Calculated properties

Within GGA-PBE, Ag12AlSb2Si (Fmm2, #42) is found to have a N(E) within ~0.4 eV of E_F of 0.259 states/eV per atom. A neutral Pd vacancy (6-fold site) in LaPd5 (P6/mmm) (36-atom cell) was studied in rSCAN, where its N(E) within ~0.4 eV of E_F equals 0.678 states/eV per atom. Within GGA-PBEsol, a neutral copper-site vacancy (next to 3 S) in Cu2FeSSe2 (P3m1, #156) (simulation box of 36 atoms) is found to have a N(E) within ~0.4 eV of E_F of 0.562 states/eV per atom, a spin polarization P close to the Fermi level of -12.68 %, a net spin magnetisation per cell of 10.66 μ_B and a highest spin magnetic moment among all atomic sites of 2.550 μ_B. C4MoTa2W (C2, #5) was studied in GGA-PBEsol, where its N(E) within ~0.4 eV of E_F equals 0.529 states/eV per atom.